Computed values

formula	case	method	remark	distance from the Mn solute to the nearest O atom [Å]	distance from the Mn solute to the nearest Cu atom [Å]	net atomic charge of the Mn solute (Bader) [e]	atomic magnetic moment of the Mn solute, Hirshfeld partitioning [μ_B]	Voronoi volume VV of solute Mn [Å³]
Mn at the Cu(111)/α-Al2O3(0001) coincidence interface with O-terminated α-Al2O3	most favorable segregation site, 1 solute per 0.72 nm², supercell with 13:4 surface cells, rotation angle 13.9°, in-plane strains in Al2O3 of -4.2% and -4.2%	DFT (r2SCAN)	an idealized interface, with no sites tried inside the Al2O3; a lower, rearranged form isn't counted; the host has moments that may be an artifact	1.87	2.48	1.31	3.53	10.5